DFT results

SnPb4Se3Te2 (R3m) / hybrid DFT (HSE06) / calculated E_g^dir 0.715 eV